Computed values

Compound  Case  Method  Remark  Result
Sn at the (21-31) twin boundary in hcp Ru  one solute atom per 0.93 nm²  r2SCAN  only its sign was checked against measurements; the host has moments that may be an artifact  Rice-Wang change in the work of separation per solute atom (negative if embrittling) (solute at its most stable site on either fracture surface) -1.95 eV; change in the work of separation per area (solute at its most stable site on either fracture surface) -0.33 J/m²
tungsten substituted for aluminum at the coincidence-site-lattice (CSL) interface of Al$_3$Sc(111) and Ru(0001)  one solute atom per 0.87 nm², matched at 3:13 surface cells, rotated by 16.1°, Ru strained by 2.7% and 2.7%  PBEsol  the same calculation in r2SCAN missed its lab check; an idealized interface, with no sites tried inside the Ru; the conductor would break within itself first  Rice-Wang change in the work of separation per solute atom (negative if embrittling) (solute on the Al3Sc fracture surface) 0.28 eV
Ca at the Σ7 [$\bar{1}$11] symmetric tilt boundary with a (321) boundary plane in bcc Mo  one solute atom per 0.93 nm²  PBEsol  only its sign in r2SCAN was checked against measurements  Rice-Wang change in the work of separation per solute atom (negative if embrittling) (solute at its most stable site on either fracture surface) -2.71 eV
Te solute atom at the Σ3 (111) symmetric tilt grain boundary about [1$\bar{1}$0] in fcc Cu  one solute atom per 0.66 nm²  RPBE  only its sign in r2SCAN was checked against measurements  Rice-Wang change in the work of separation per solute atom (negative if embrittling) (solute at its most stable site on either fracture surface) -2.28 eV
Ag at the Cu/α-Al$_2$O$_3$ coincidence phase boundary, (111) plane of Cu against the O-terminated (0001) plane of α-Al$_2$O$_3$  one solute atom per 0.72 nm², matched at 13:4 surface cells, rotated by 13.9°, Al2O3 strained by -4.2% and -4.2%  r2SCAN  this method missed its lab check; an idealized interface, with no sites tried inside the Al2O3; the host has moments that may be an artifact; the conductor would break within itself first; the fracture surfaces are metastable; the bare oxygen-rich face may have a lower form  Rice-Wang change in the work of separation per solute atom (negative if embrittling) (solute on the Cu fracture surface) -0.87 eV; change in the work of separation per area (solute on the Cu fracture surface) -0.19 J/m²
Sb at the Mo(110)/TiN(111) coincidence interface with Ti-terminated TiN  one solute atom per 0.98 nm², matched at 14:13 surface cells, rotated by 0.8°, TiN strained by 0.2% and -2.7%  r2SCAN  this method missed its lab check; an idealized interface, with no sites tried inside the TiN  Rice-Wang change in the work of separation per solute atom (negative if embrittling) (solute on the Mo fracture surface) -1.83 eV; change in the work of separation per area (solute on the Mo fracture surface) -0.30 J/m²
Ni at the coincidence interface of Ru(0001) with TiN(001)  one solute atom per 1.01 nm², matched at 16:11 surface cells, rotated by 4.3°, TiN strained by 3.1% and -0.2%  PBEsol  the same calculation in r2SCAN missed its lab check; an idealized interface, with no sites tried inside the TiN  Rice-Wang change in the work of separation per solute atom (negative if embrittling) (solute on the Ru fracture surface) 0.77 eV
Si-site Ti at the Σ11 symmetric tilt grain boundary with (113) boundary plane and [1$\bar{1}$0] tilt axis in fluorite NiSi$_2$  one solute atom per 0.72 nm²  r2SCAN  not checked against measurements; the cut leaves faces that lie above the crystal's plain ones  Rice-Wang change in the work of separation per solute atom (negative if embrittling) (solute left where the cleavage finds it) 2.07 eV; change in the work of separation per area (solute left where the cleavage finds it) 0.46 J/m²; free-surface segregation energy from a substitutional site in bulk NiSi2 (negative if bound) (solute left where the cleavage finds it) 0.74 eV
interfacial Zn in the Mo(110)/Ta-TaN(0001) coincidence interface (Ta-terminated TaN, WC structure type)  one solute atom per 1.05 nm², matched at 15:14 surface cells, rotated by 0.4°, TaN strained by 1.4% and -0.7%  RPBE  the same calculation in r2SCAN missed its lab check; an idealized interface, with no sites tried inside the TaN  Rice-Wang change in the work of separation per solute atom (negative if embrittling) (solute on the TaN fracture surface) -0.98 eV
nickel substituted for silicon at the (114)[1$\bar{1}$0] symmetrical tilt grain boundary in C11b-structured WSi$_2$  one solute atom per 0.82 nm²  RPBE  not checked against measurements; the fracture surfaces are metastable  Rice-Wang change in the work of separation per solute atom (negative if embrittling) (solute at its most stable site on either fracture surface) 1.27 eV
Ti substituting for Al at the coincidence interface of RuAl(110) with O-terminated α-quartz SiO2(0001)  one solute atom per 1.26 nm², matched at 10:6 surface cells, rotated by 0°, SiO2 strained by 1.1% and -1%  r2SCAN  this method missed its lab check; an idealized interface, with no sites tried inside the SiO2; the partner has distorted; may not be fully relaxed; the host has moments that may be an artifact; the interface was relaxed in a higher electronic state; the conductor would break within itself first; the fracture surfaces are metastable; the bare oxygen-rich face may have a lower form  Rice-Wang change in the work of separation per solute atom (negative if embrittling) (solute on the RuAl fracture surface) 0.57 eV; change in the work of separation per area (solute on the RuAl fracture surface) 0.07 J/m²
interfacial Co replacing Cu in the CSL-matched θ-CuAl$_2$/TiN (001)/(001) interface with Al-terminated θ-CuAl$_2$  one solute atom per 0.72 nm², matched at 1:4 surface cells, rotated by 0°, TiN strained by 0.3% and 0.3%  PBEsol  the same calculation in r2SCAN missed its lab check; an idealized interface, with no sites tried inside the TiN  Rice-Wang change in the work of separation per solute atom (negative if embrittling) (solute on the TiN fracture surface) 5.26 eV
B at the Ru(0001)/N-terminated wurtzite AlN(000$\bar{1}$) coincidence interface  one solute atom per 0.76 nm², matched at 4:3 surface cells, rotated by 30°, AlN strained by 0.5% and 0.5%  RPBE  the same calculation in r2SCAN missed its lab check; an idealized interface, with no sites tried inside the AlN; includes a transfer of charge that parted faces wouldn't have  Rice-Wang change in the work of separation per solute atom (negative if embrittling) (solute on the AlN fracture surface) -3.52 eV
Mo replacing Si at the coincidence-lattice interface between Si-terminated CoSi$_2$(111) and N-terminated TaN(0001) in the WC structure  one solute atom per 0.86 nm², matched at 7:12 surface cells, rotated by 10.9°, TaN strained by -2.2% and -2.2%  RPBE  the same calculation in r2SCAN missed its lab check; an idealized interface, with no sites tried inside the TaN; a lower structure may exist; the clean interface may be only metastable; the conductor would break within itself first; the fracture surfaces are metastable  Rice-Wang change in the work of separation per solute atom (negative if embrittling) (solute on the TaN fracture surface) 0.26 eV
Pd at the Rh/TiN coincidence phase boundary with (111) planes facing each other and Ti-terminated TiN  one solute atom per 1.00 nm², matched at 16:13 surface cells, rotated by 13.9°, TiN strained by -0.4% and -0.4%  RPBE  the same calculation in r2SCAN missed its lab check; an idealized interface, with no sites tried inside the TiN; the conductor would break within itself first  Rice-Wang change in the work of separation per solute atom (negative if embrittling) (solute on the Rh fracture surface) -0.31 eV
Mn_Si at the CoSi$_2$(111)/Ru(0001) coincidence interface (Si-terminated CoSi$_2$)  one solute atom per 0.86 nm², matched at 7:13 surface cells, rotated by 5.2°, Ru strained by 2% and 2%  PBEsol  the same calculation in r2SCAN missed its lab check; an idealized interface, with no sites tried inside the Ru; the conductor would break within itself first  Rice-Wang change in the work of separation per solute atom (negative if embrittling) (solute on the CoSi2 fracture surface) -0.86 eV
interstitial B at the coincidence interface of Pnma NiSi(010) with Ta-terminated WC-type TaN(0001)  one solute atom per 1.42 nm², matched at 5:19 surface cells, rotated by 7.4°, TaN strained by 3.5% and -3%  RPBE  the same calculation in r2SCAN missed its lab check; an idealized interface, with no sites tried inside the TaN; the conductor would break within itself first  Rice-Wang change in the work of separation per solute atom (negative if embrittling) (solute on the TaN fracture surface) -0.04 eV
Cl at the coincidence interface of Cu(111) with two sheets of 2H-MoS2  one solute atom per 1.04 nm², matched at 19:12 surface cells, rotated by 6.6°, MoS2 strained by -0.2% and -0.2%  RPBE+D4  the same calculation in r2SCAN missed its lab check; an idealized interface, with no sites tried inside the MoS2  Rice-Wang change in the work of separation per solute atom (negative if embrittling) (solute on the Cu fracture surface) -2.52 eV
Ru-for-Si substitution at the β-Si$_3$N$_4$(0001)/Si-terminated CoSi$_2$(111) CSL interface  one solute atom per 0.49 nm², matched at 4:1 surface cells, rotated by 0°, Si3N4 strained by -1.2% and -1.2%  RPBE  the same calculation in r2SCAN missed its lab check; an idealized interface, with no sites tried inside the Si3N4; depends on the coverage, as the cell is narrow; the fracture surfaces are metastable  Rice-Wang change in the work of separation per solute atom (negative if embrittling) (solute on the CoSi2 fracture surface) -0.41 eV
Mo at the Ir(111)/N-terminated wurtzite AlN(000$\bar{1}$) coincidence interface  one solute atom per 0.77 nm², matched at 4:3 surface cells, rotated by 30°, AlN strained by 1% and 1%  r2SCAN  this method missed its lab check; an idealized interface, with no sites tried inside the AlN; the fracture surfaces are metastable; includes a transfer of charge that parted faces wouldn't have  Rice-Wang change in the work of separation per solute atom (negative if embrittling) (solute on the AlN fracture surface) -0.15 eV; change in the work of separation per area (solute on the AlN fracture surface) -0.03 J/m²
Ti→Rh substitution (Ti in place of Rh) at the Σ3 (111)[1$\bar{1}$0] symmetric tilt GB in CsCl-structure RhAl  one solute atom per 0.61 nm²  r2SCAN  not checked against measurements; the fracture surfaces are metastable  Rice-Wang change in the work of separation per solute atom (negative if embrittling) (solute left where the cleavage finds it) -0.51 eV; change in the work of separation per area (solute left where the cleavage finds it) -0.13 J/m²; free-surface segregation energy from a substitutional site in bulk RhAl (negative if bound) (solute left where the cleavage finds it) -1.70 eV
Cl_Ni at the Si-terminated NiSi$_2$(111)/Ta-terminated WC-type TaN(0001) coincidence interface  one solute atom per 0.88 nm², matched at 7:12 surface cells, rotated by 10.9°, TaN strained by -1% and -1%  r2SCAN  this method missed its lab check; an idealized interface, with no sites tried inside the TaN; the host has moments that may be an artifact; the conductor would break within itself first  Rice-Wang change in the work of separation per solute atom (negative if embrittling) (solute on the TaN fracture surface) -4.45 eV; change in the work of separation per area (solute on the TaN fracture surface) -0.81 J/m²
Ge solute atom at the Σ3 (112) symmetric tilt grain boundary about [1$\bar{1}$0] in fcc Ir  one solute atom per 0.72 nm²  RPBE  only its sign in r2SCAN was checked against measurements  Rice-Wang change in the work of separation per solute atom (negative if embrittling) (solute at its most stable site on either fracture surface) -1.84 eV
H interstitial at the metastable configuration of the coincidence-lattice interface between Al-terminated θ-CuAl$_2$(001) and Ta-terminated WC-type TaN(0001)  one solute atom per 1.08 nm², matched at 3:15 surface cells, rotated by 15°, TaN strained by 0.1% and -3.7%  RPBE  the same calculation in r2SCAN missed its lab check; an idealized interface, with no sites tried inside the TaN; the clean interface may be only metastable; the fracture surfaces are metastable; the conductor would break within itself first  Rice-Wang change in the work of separation per solute atom (negative if embrittling) (solute on the CuAl2 fracture surface) -0.47 eV